Relaxed structures from a DFT study of randomly placed P atoms on Al sites in NiAl (Pm-3m); 11.8 per 100 lattice sites, or 24% of the Al sites

They can include metastable forms, forms that only their symmetry keeps from distorting, and reference structures, such as a clean host or a free molecule. Many lattices were held, and may come from another functional. Learned potentials proposed many of the starting structures, and made any amorphous part.

A periodic cell (81 Al, 106 Ni and 25 P atoms), relaxed in PBEsol with the lattice free:
212
Lattice="0.0364 -11.3555 5.5869 2.9331 -5.8527 -11.5074 14.2309 2.8097 2.8259" pbc="T T T"
Al 4.24 -7.36 -10.171
Al 10.022 -4.457 -10.028
Ni 11.451 -5.982 -8.721
Ni 2.836 -5.866 -8.695
Ni 8.695 -5.946 -8.699
Ni 5.619 -8.645 -8.61
Ni 5.631 -5.908 -8.64
Ni 2.987 -8.574 -8.388
Al 4.387 -12.95 -7.376
Al 4.34 -10.274 -7.334
Al 12.945 -7.386 -7.262
Al 7.255 -7.326 -7.271
Al 10.098 -4.455 -7.29
Al 7.133 -10.139 -7.241
P 4.405 -7.315 -7.243
Al 10.114 -7.257 -7.198
Al 7.147 -4.454 -7.221
Al 12.912 -4.483 -7.236
Al 15.704 -4.531 -7.177
Al 4.278 -4.678 -7.106
Ni 2.62 -11.708 -6.132
Ni 8.866 -8.94 -6.051
Ni 2.814 -14.259 -6.014
Ni 11.525 -11.493 -5.865
Ni 11.542 -8.849 -5.929
Ni 14.676 -6.344 -5.852
Ni 8.708 -3.1 -5.868
Ni 2.855 -2.869 -5.881
Ni 5.423 -2.84 -5.886
Ni 5.695 -14.339 -5.831
Ni 8.777 -11.558 -5.8
Ni 3.063 -8.897 -5.763
Ni 5.618 -8.639 -5.799
Ni 16.616 -8.283 -5.848
Ni 11.477 -5.854 -5.803
Ni 8.655 -5.825 -5.815
Ni 11.505 -3.063 -5.819
Ni 14.343 -2.829 -5.778
Ni 5.604 -11.472 -5.684
Ni 14.183 -9.027 -5.484
Ni 6.24 -6.099 -5.347
Ni 2.492 -5.343 -5.299
P 15.993 -10.293 -4.901
P 7.563 -7.715 -4.683
P 4.626 -4.638 -4.7
Al 13.05 -12.997 -4.552
P 10.197 -1.72 -4.584
Al 4.266 -15.77 -4.495
Al 4.183 -12.99 -4.464
P 10.097 -12.916 -4.452
Al 12.938 -4.433 -4.455
Al 7.182 -15.769 -4.401
Al 7.125 -12.956 -4.39
Al 7.235 -10.2 -4.412
Al 10.07 -10.066 -4.358
Al 10.132 -7.311 -4.404
Al 12.859 -7.24 -4.37
Al 4.153 -7.047 -4.447
P 7.474 -4.353 -4.424
Al 15.721 -4.401 -4.356
P 15.75 -1.674 -4.411
Al 12.85 -1.473 -4.437
P 4.483 -10.021 -4.267
Al 10.061 -4.485 -4.345
P 12.649 -9.971 -4.221
P 15.671 -7.167 -4.077
P 1.918 -3.698 -3.924
Ni 14.434 -11.139 -3.405
Ni 5.854 -3.18 -3.372
Ni 8.464 -2.54 -3.375
Ni 5.849 -8.405 -3.25
Ni 8.319 -6.059 -3.262
Ni 11.489 -14.265 -3.18
Ni 11.551 -11.615 -3.17
Ni 2.944 -8.693 -3.158
Ni 14.394 -14.556 -3.136
Ni 8.737 -14.272 -3.078
Ni 14.268 -2.964 -3.104
Ni 5.602 -11.601 -2.973
Ni 8.753 -11.478 -2.988
Ni 11.519 -5.762 -2.958
Ni 11.306 -2.873 -3.007
Ni 2.882 -14.484 -2.872
Ni 5.581 -14.369 -2.878
Ni 3.032 -11.368 -2.924
Ni 8.579 -8.667 -2.872
Ni 14.239 -8.647 -2.903
Ni 5.692 -5.659 -2.897
Ni 14.293 -5.745 -2.902
Ni 14.571 -0.379 -2.882
Ni 11.357 -8.725 -2.802
Ni 3.185 -5.247 -2.817
Ni 3.324 -2.69 -2.451
Al 15.713 -12.927 -1.805
P 4.21 -12.912 -1.664
Al 12.965 -12.921 -1.697
P 15.772 -4.485 -1.689
Al 12.762 -1.483 -1.682
Al 7.254 -12.977 -1.61
Al 10.105 -12.939 -1.614
Al 7.149 -10.109 -1.55
P 15.709 -10.066 -1.565
Al 1.495 -9.961 -1.561
Al 4.315 -7.171 -1.608
Al 9.974 -7.069 -1.581
Al 1.578 -7.019 -1.593
Al 7.25 -4.305 -1.613
Al 9.959 -4.289 -1.573
Al 12.829 -4.255 -1.56
Al 7.035 -1.641 -1.554
Al 12.86 -10.187 -1.516
P 9.899 -9.975 -1.481
Al 4.4 -9.898 -1.548
Al 15.678 -7.321 -1.508
Al 7.105 -7.162 -1.502
Al 12.843 -7.197 -1.495
Al 9.894 -1.46 -1.477
Al 1.52 -4.196 -1.394
P 4.586 -4.216 -1.396
Al 1.392 -1.48 -1.436
P 4.211 -1.124 -1.171
Ni 14.823 -2.739 -0.602
Ni 5.73 -11.588 -0.292
Ni 3.025 -11.462 -0.221
Ni 14.519 -11.51 -0.151
Ni 11.161 -11.356 -0.154
Ni 14.283 -8.758 -0.188
Ni 11.337 -8.687 -0.164
Ni 8.573 -8.558 -0.212
Ni 5.698 -5.69 -0.163
Ni 14.422 -5.593 -0.217
Ni 14.274 -0.155 -0.19
Ni 5.738 -8.559 -0.081
Ni 2.941 -8.525 -0.134
Ni 8.569 -5.703 -0.12
Ni 11.411 -5.705 -0.144
Ni 3.007 -5.584 -0.141
Ni 11.357 -2.826 -0.104
Ni 8.317 -0.105 -0.057
Ni 8.461 -2.863 -0.002
Ni 3.015 -2.802 0.002
Ni 5.787 -0.139 0.031
Ni 5.735 -2.812 0.096
Ni 2.723 0.014 0.063
Ni 8.458 -11.911 0.305
Ni 11.802 -0.169 0.289
P 13.208 -1.901 0.832
Al 12.86 -7.197 1.225
Al 12.895 -4.386 1.231
Al 1.503 -12.687 1.29
Al 12.859 -10.105 1.277
Al 1.532 -9.989 1.267
Al 4.317 -9.973 1.34
Al 7.11 -9.957 1.254
Al 9.828 -9.959 1.339
Al 15.692 -9.971 1.295
Al 9.967 -7.171 1.324
Al 1.478 -7.057 1.275
Al 4.354 -7.112 1.35
Al 7.125 -4.377 1.317
Al 10.01 -4.286 1.321
Al 9.939 -1.432 1.329
Al 4.291 -12.797 1.357
Al 7.16 -7.139 1.353
Al 1.405 -4.251 1.395
Al 9.908 1.319 1.377
P 12.77 1.502 1.407
P 6.746 -12.538 1.54
Al 4.302 -4.249 1.476
P 7.146 -1.475 1.453
Al 4.214 -1.407 1.517
Ni 11.198 -11.555 2.443
Ni 13.854 -0.185 2.376
Ni 11.629 -2.696 2.489
Ni 14.341 -5.691 2.648
Ni 11.422 -8.666 2.695
Ni 14.264 -8.559 2.651
Ni 2.857 -8.49 2.74
Ni 11.443 -5.774 2.688
Ni 2.928 -5.722 2.754
Ni 8.562 -5.64 2.806
Ni 5.836 -2.851 2.826
Ni 8.457 -2.904 2.784
Ni 14.193 -2.762 2.77
Ni 14.132 2.713 2.774
Ni 2.983 -11.412 2.861
Ni 8.363 -11.29 2.901
Ni 8.486 -8.662 2.9
Ni 5.75 -8.581 2.851
Ni 5.748 -5.646 2.901
Ni 11.344 -0.043 2.868
Ni 5.755 -11.167 3.048
P 12.771 -1.424 3.926
Al 12.87 -10.121 3.997
Al 12.857 -7.202 4.068
Al 10.129 -4.258 4.081
Al 12.855 -4.286 4.06
Al 10.074 -10.098 4.204
Al 1.412 -9.95 4.168
Al 10.023 -7.183 4.163
Al 7.181 -7.089 4.18
P 7.233 -4.357 4.16
P 7.11 -9.863 4.315
Al 4.22 -9.811 4.317
Al 4.269 -7.068 4.283
Ni 14.31 -5.831 5.463
Ni 11.5 -5.717 5.496
Ni 11.511 -8.713 5.574
Ni 8.491 -8.561 5.618
Ni 14.212 -8.644 5.564
Ni 5.805 -8.39 5.715
Al 12.821 -7.141 6.952

A periodic cell (81 Al, 106 Ni and 25 P atoms), relaxed in PBEsol with the lattice free:
212
Lattice="-2.9021 5.7948 -11.4005 2.8146 -11.5329 -5.6504 -14.2489 -2.8954 -0.0636" pbc="T T T"
P -4.079 -4.607 -15.952
Al -12.894 -7.252 -15.708
Al -10.146 -7.12 -15.748
Al -4.35 -7.184 -15.559
Al -7.231 -7.123 -15.636
Al -1.417 -4.366 -15.647
Al -7.339 -4.288 -15.457
Ni -11.461 -8.751 -14.291
Ni -3.314 -3.312 -14.278
Ni -8.64 -8.518 -14.241
Ni -14.17 -5.735 -14.234
Ni -5.35 -5.265 -14.239
Ni -2.803 -5.855 -14.081
Ni -0.14 -5.872 -14.122
Ni -8.913 -5.84 -14.07
Ni -11.28 -2.926 -14.051
Ni -5.965 -2.734 -14.145
Ni -11.466 -5.502 -13.998
Ni -8.722 -2.451 -13.794
P -13.131 -4.115 -13.108
P -10.394 -1.017 -13.144
P -10.19 -7.419 -13.027
Al -12.867 -1.354 -12.96
Al -12.896 -7.306 -12.861
Al -7.122 -7.038 -12.926
Al -15.67 -1.468 -12.88
Al -1.56 -1.403 -12.896
Al -12.811 -10.17 -12.827
Al -4.415 -7.206 -12.813
P -1.478 -7.231 -12.775
P -9.821 -4.25 -12.766
Al -7.198 -4.339 -12.817
Al -1.434 -4.242 -12.823
Al -4.272 -1.436 -12.827
Al -7.25 1.42 -12.798
Al -4.42 1.35 -12.715
P -7.023 -1.573 -12.616
P -4.25 -4.346 -12.518
Ni -8.718 -0.374 -11.751
Ni -8.688 -8.399 -11.574
Ni -11.132 -6.036 -11.57
Ni -14.296 -5.614 -11.569
Ni -11.565 -3.465 -11.633
Ni -11.328 -8.662 -11.498
Ni -5.974 -8.531 -11.482
Ni -11.48 2.976 -11.483
Ni -5.829 2.999 -11.503
Ni -8.541 3.11 -11.462
Ni -2.785 -8.527 -11.419
Ni -0.132 -5.93 -11.438
Ni -2.853 -5.777 -11.431
Ni -8.596 -5.7 -11.401
Ni -5.711 -5.656 -11.413
Ni -14.08 -2.895 -11.392
Ni -5.689 -2.941 -11.379
Ni -2.928 -2.888 -11.429
Ni -14.236 -0.09 -11.367
Ni -5.882 -0.087 -11.403
Ni -11.45 0.011 -11.398
Ni -2.871 -0.007 -11.381
Ni -14.31 2.837 -11.434
Ni -2.858 2.809 -11.448
Ni -0.155 -8.684 -11.312
Ni -8.577 -2.97 -11.314
P -4.473 -9.571 -10.309
P -12.62 -4.975 -10.318
Al -9.966 -10.103 -10.105
Al -10.14 -1.617 -10.106
P -12.879 -1.255 -10.1
Al -12.81 1.524 -10.052
Al -9.997 1.46 -10.072
Al -12.829 -10.152 -10.014
Al -7.281 -9.863 -9.972
Al -12.811 -7.432 -10.035
Al -1.431 -4.313 -9.984
Al -1.459 -1.436 -10.014
Al -15.738 1.383 -10.025
Al -7.238 1.435 -10.041
Al -4.34 1.434 -9.98
Al -4.301 4.285 -10.01
Al -7.221 -7.105 -9.927
Al -4.305 -7.043 -9.923
Al -10.008 -4.348 -9.892
Al -7.171 -4.313 -9.865
Al -7.242 -1.454 -9.918
Al -4.322 -1.453 -9.931
Al -1.461 1.368 -9.876
Al -10.013 -7.234 -9.846
Al -1.535 -7.179 -9.822
Al -4.304 -4.254 -9.805
Ni -12.22 -3.132 -9.265
Ni -14.138 -5.807 -8.823
Ni -5.127 -10.943 -8.667
Ni -3.06 -9 -8.652
Ni -11.421 -0.111 -8.706
Ni -14.172 -0.009 -8.674
Ni -5.796 -0.005 -8.654
Ni -5.683 -8.509 -8.568
Ni -8.658 2.836 -8.622
Ni -11.328 -11.445 -8.493
Ni -8.657 -11.428 -8.524
Ni -0.05 -8.666 -8.545
Ni -0.034 -5.837 -8.521
Ni -8.74 -0.059 -8.482
Ni -2.858 -0.093 -8.474
Ni -2.964 2.939 -8.461
Ni -5.699 2.972 -8.51
Ni -11.401 -8.807 -8.442
Ni -8.725 -8.734 -8.407
Ni -8.65 -5.731 -8.417
Ni -5.76 -5.74 -8.436
Ni -11.574 -5.56 -8.41
Ni -2.854 -5.641 -8.433
Ni -8.622 -2.764 -8.417
Ni -5.835 -2.837 -8.417
Ni -2.776 -2.811 -8.413
Ni -14.529 -3.273 -8.188
P -10.185 -1.482 -7.362
Al -9.974 -13.164 -7.215
Al -7.059 -10.085 -7.212
P -12.645 -3.977 -7.242
Al -12.856 -1.454 -7.236
Al -12.769 1.336 -7.183
Al -4.379 1.398 -7.213
Al -10.085 1.468 -7.155
Al -7.169 1.488 -7.244
P -10.051 -10.134 -7.132
Al 1.456 -10.069 -7.118
Al -1.395 -10.047 -7.08
Al -12.884 -7.276 -7.148
Al -7.18 -7.195 -7.083
Al -1.516 -7.245 -7.062
Al -10.18 -7.132 -7.119
Al -4.28 -7.138 -7.058
Al -1.311 -4.309 -7.133
Al -9.955 -4.248 -7.082
Al -4.446 -1.4 -7.057
Al -1.453 1.474 -7.077
Al 1.288 -7.254 -7.026
Al -7.253 -4.289 -6.999
Al -4.306 -4.285 -7.046
Al -7.153 -1.321 -7.009
P -4.158 -10.101 -6.892
P -1.851 -1.35 -6.911
Ni 0.009 -2.356 -6.234
Ni 0.101 -11.763 -5.929
Ni -8.634 -11.481 -5.93
Ni -11.366 -11.542 -5.765
Ni -5.617 -8.767 -5.795
Ni -8.69 -8.691 -5.809
Ni -11.703 -5.423 -5.797
Ni -11.427 -2.814 -5.801
Ni -14.22 -0.08 -5.755
Ni -5.695 -11.454 -5.701
Ni -11.363 -8.806 -5.742
Ni -2.925 -11.461 -5.577
Ni -2.888 -8.795 -5.563
Ni -0.128 -8.683 -5.552
Ni -8.853 -5.956 -5.573
Ni -0.118 -5.803 -5.565
Ni -2.802 -5.68 -5.633
Ni -5.817 -5.645 -5.572
Ni -2.676 -3.031 -5.607
Ni -14.041 -2.881 -5.6
Ni -5.735 -2.946 -5.639
Ni -9.027 -2.218 -5.607
Ni -3.059 0.156 -5.645
Ni -8.442 0.28 -5.575
Ni -11 -0.304 -5.55
Ni -5.726 0.42 -5.361
P -9.906 -4.12 -4.531
Al -12.9 -7.157 -4.448
Al -9.929 -10.202 -4.31
Al -7.172 -10.107 -4.32
Al -7.124 -7.331 -4.343
Al -4.366 -7.202 -4.281
P -13.215 -4.689 -4.252
Al -4.267 -1.476 -4.33
Al -7.03 -1.358 -4.281
Al -1.507 -1.37 -4.345
P -9.801 -7.576 -4.222
Al -1.5 -7.264 -4.174
Al 1.343 -7.313 -4.219
Al -4.224 -4.323 -4.171
P -6.89 -4.12 -4.155
Al -12.76 -1.417 -4.25
Al -1.335 1.435 -4.234
P -4.126 1.484 -4.164
P -1.577 -4.473 -4.097
P -9.551 -0.846 -3.854
Ni -10.978 -5.884 -3.387
Ni -11.659 -3.434 -3.312
Ni -8.459 -5.353 -3.202
Ni -11.495 -8.58 -3.081
Ni -8.619 -2.848 -3.096
Ni -5.875 -5.684 -2.937
Ni -0.011 -5.62 -2.907
Ni -14.26 -3.145 -2.899
Ni -2.897 0.033 -2.883
Ni -0.247 -2.97 -2.77
Ni -5.637 -2.771 -2.791
Ni -2.929 -5.889 -2.737
Ni -2.829 -2.715 -2.726
Ni -5.516 -0.071 -2.722
Al -12.71 -4.514 -1.479
Al -10 -4.315 -1.544
Al -10.036 -1.485 -1.509
Al -7.212 -1.366 -1.489
Al -7.135 -4.19 -1.405
P -4.31 -1.437 -1.438
P -1.258 -1.597 -1.321
Ni -0.003 -0.135 -0.116

A periodic cell (81 Al, 106 Ni and 25 P atoms), relaxed in PBEsol with the lattice free:
212
Lattice="-0.0046 -5.6113 11.4454 -8.5275 8.5294 5.7823 -11.4342 -8.5667 -2.9314" pbc="T T T"
Al -9.997 -7.152 -1.461
Ni -11.857 -5.845 -0.492
Ni -11.58 -8.44 -0.078
Ni -8.847 -5.487 -0.109
Ni -11.067 -3.43 -0.075
Ni -8.592 -2.952 -0.148
Ni -5.747 -2.815 0.002
Ni -14.338 -5.608 0.087
P -1.299 1.159 1.141
Al -10.132 -6.988 1.28
Al -7.078 -4.334 1.257
Al -10.024 -1.467 1.33
Al -1.477 -1.364 1.33
Al -4.235 -4.321 1.371
Al -12.818 -1.497 1.407
Al -7.176 -1.536 1.426
Al -4.297 -1.447 1.403
Al -12.916 -7.06 1.452
Al -12.819 -4.344 1.495
Al -15.673 -4.239 1.531
P -9.807 -4.265 1.565
P -4.305 1.686 1.837
Ni -8.523 0.064 2.704
Ni -2.846 0.146 2.66
Ni -5.85 0.314 2.724
Ni -8.351 2.641 2.679
Ni -8.643 -8.432 2.779
Ni -8.517 -5.684 2.769
Ni -11.274 -3.023 2.751
Ni -5.739 -2.982 2.837
Ni -2.821 -2.781 2.791
Ni -17.184 0.024 2.782
Ni -11.472 -0.026 2.844
Ni -11.407 -8.214 2.937
Ni -14.365 -5.705 2.943
Ni -5.784 -5.651 2.862
Ni -8.531 -3.002 2.908
Ni -14.274 -2.819 2.931
Ni -17.091 -2.821 2.957
Ni -14.186 -0.008 2.96
Ni -11.046 -5.575 3.135
Ni -5.763 2.95 3.188
P -10.264 4.044 4.018
Al -9.953 -1.369 4.131
Al -12.835 -9.974 4.206
Al -10.07 -9.942 4.171
Al -7.114 -7.153 4.238
P -9.805 -7.139 4.214
P -12.943 -7.001 4.218
P -7.109 -4.301 4.161
Al -4.195 -4.269 4.226
P -15.669 -4.226 4.225
Al -7.135 -1.31 4.207
Al -4.31 -1.348 4.229
P -12.871 1.371 4.179
Al -9.901 1.379 4.2
Al -12.873 -4.266 4.253
Al -18.532 -1.395 4.347
Al -15.723 -1.319 4.329
Al -1.476 -1.272 4.337
Al -15.762 1.458 4.279
Al -12.884 4.373 4.335
Al -12.757 -1.543 4.352
Al -4.269 1.401 4.372
Al -7.23 1.423 4.486
P -6.855 4.275 4.645
P -10.405 -3.92 4.733
Ni -8.738 -5.495 5.392
Ni -11.508 2.73 5.412
Ni -11.452 -8.273 5.455
Ni -8.48 -2.969 5.478
Ni -5.824 -2.917 5.479
Ni -11.517 0.157 5.544
Ni -8.773 3.268 5.475
Ni -8.662 -8.471 5.593
Ni -14.175 -8.34 5.628
Ni -11.434 -5.753 5.611
Ni -5.841 -5.573 5.589
Ni -14.407 -2.921 5.629
Ni -14.203 0.105 5.645
Ni -14.107 2.745 5.585
Ni -11.37 -11.515 5.65
Ni -14.241 -5.661 5.678
Ni -17.074 -2.962 5.711
Ni -2.867 -2.72 5.702
Ni -11.073 5.351 5.734
Ni -5.711 0.033 5.799
Ni -17.161 0.062 5.788
Ni -8.807 -0.291 5.945
Ni -8.497 5.753 5.897
Ni -3.003 0.174 6.01
Ni -5.565 2.688 5.97
Ni -10.928 -2.279 6.139
Al -12.804 -9.933 6.984
Al -10.093 -9.825 6.962
Al -4.3 -4.264 6.968
Al -12.75 -4.161 7
Al -7.095 -1.538 7.049
Al -10.003 1.561 6.965
Al -7.188 -7.057 7.053
Al -4.314 -7.009 7.071
Al -1.451 -4.26 7.076
Al -12.91 -1.361 7.106
Al -15.677 1.462 7.089
Al -15.632 -7.053 7.223
Al -12.774 -7.087 7.245
Al -10.052 -7.059 7.153
Al -9.913 -4.22 7.243
Al -7.181 -4.218 7.211
Al -4.341 -1.498 7.176
Al -15.728 -1.431 7.157
Al -18.607 -1.33 7.155
Al -7.26 1.411 7.184
Al -12.794 1.46 7.226
Al -7.142 4.227 7.228
Al -15.618 -4.265 7.251
P -9.883 4.344 7.395
P -4.665 1.053 7.562
P -9.667 -1.522 7.696
Ni -11.297 -11.42 8.379
Ni -8.658 -11.363 8.42
Ni -5.643 -8.557 8.383
Ni -8.621 -8.506 8.487
Ni -2.821 -5.691 8.516
Ni -17.303 -5.606 8.531
Ni -5.696 -5.628 8.517
Ni -17.321 -2.988 8.537
Ni -2.904 -2.911 8.48
Ni -14.304 0.02 8.535
Ni -11.247 0.021 8.51
Ni -5.481 2.974 8.524
Ni -14.2 -8.567 8.631
Ni -8.609 -5.747 8.595
Ni -11.43 -5.473 8.649
Ni -14.137 -2.868 8.634
Ni -11.47 -2.796 8.625
Ni -8.696 0.228 8.644
Ni -8.559 5.737 8.646
Ni -14.089 -5.563 8.666
Ni -11.232 2.773 8.716
Ni -8.665 2.866 8.658
Ni -11.54 -8.829 8.831
Ni -5.558 -2.91 8.786
Ni -5.986 -0.364 8.831
Ni -13.849 -11.173 8.958
Ni -8.075 -2.303 9.065
P -9.837 -9.954 9.681
P -4.22 -4.429 9.695
Al -7.098 -9.915 9.899
Al -7.113 -7.136 9.919
P -18.644 -4.303 9.936
Al -12.836 -1.278 9.94
Al -7.029 1.516 9.934
P -7.102 4.278 9.893
Al -10.072 -7.09 9.983
Al -4.235 -7.076 10.049
Al -15.754 -7.013 10.01
Al -7.153 -4.334 9.99
Al -15.727 -4.237 9.996
P -12.829 -4.176 10
Al -1.527 -4.187 10.013
Al -9.866 -4.131 10.012
Al -15.743 -1.45 9.966
Al -12.847 1.428 10.017
Al -12.786 -7.115 10.051
Al -4.041 -1.375 10.074
P -9.994 1.371 10.105
Al -10.004 4.386 10.1
Al -10.03 -1.391 10.176
P -13.038 -9.655 10.338
P -6.566 -1.732 10.552
Ni -14.185 -5.635 11.32
Ni -11.478 -5.525 11.335
Ni -5.083 -3.226 11.341
Ni -8.469 0.072 11.3
Ni -8.588 -5.731 11.395
Ni -17.311 -5.524 11.433
Ni -17.293 -2.931 11.403
Ni -14.168 -2.809 11.376
Ni -11.549 -2.802 11.409
Ni -11.253 2.719 11.394
Ni -8.542 2.837 11.37
Ni -8.465 5.61 11.439
Ni -14.412 -8.427 11.497
Ni -5.793 -5.7 11.462
Ni -8.398 -2.743 11.524
Ni -14.228 -0.031 11.499
Ni -5.722 0.144 11.46
Ni -3.277 -5.09 11.594
Ni -11.47 -0.012 11.607
P -7.304 -4.403 12.677
Al -12.891 -4.306 12.842
Al -15.634 -4.23 12.826
Al -10.067 -4.192 12.82
Al -15.754 -1.429 12.795
P -12.916 -1.413 12.789
Al -15.707 -6.972 12.881
P -18.496 -4.217 12.917
Al -9.887 -1.383 12.904
Al -4.347 -1.343 12.919
Al -7.102 -1.304 12.974
Al -9.846 1.392 12.971
Al -7.17 1.425 12.984
Ni -19.829 -5.606 14.165
Ni -11.643 -2.724 14.179
Ni -14.189 -2.794 14.293
Ni -11.366 0.061 14.339
Ni -5.722 -0.007 14.416
Ni -8.479 3.031 14.42
Ni -8.479 -0.456 14.83
Al -7.113 1.423 15.769
Al -9.91 1.474 15.778
